Simulation summary

| Compound | Symmetry | Case | Functional | Result |
|---|---|---|---|---|
| ZrTiSi₂ | Pmc2₁, orthorhombic | - | MGGAC | density of states within about 0.2 eV of the Fermi level 0.266 states/eV per atom |
| HfGeS | P4/nmm, tetragonal | - | r2SCAN | density of states within about 0.2 eV of the Fermi level 0.156 states/eV per atom; Drude plasma energy (mean over directions) 2.971 eV; Drude plasma energy (in the basal plane) 3.559 eV; Drude plasma energy (along c) 1.076 eV; resistivity times mean free path, ρλ (mean over directions) 40.83 10⁻¹⁶ Ω m²; resistivity times mean free path, ρλ (in the basal plane) 29.25 10⁻¹⁶ Ω m² |
| InGeTe₂ | R-3m, rhombohedral | uniaxially strained by -0.5% along [1-100] | PBEsol | density of states within about 0.2 eV of the Fermi level 0.410 states/eV per atom; mean Fermi velocity 7.508 10⁵ m/s; energy relative to the unstrained cell 0.088 meV/atom; uniaxial stress, positive in tension -0.228 GPa |
| TaNbRh2Pt2Zn2 | C222 | - | PBEsol+SOC | density of states within about 0.2 eV of the Fermi level 0.380 states/eV per atom |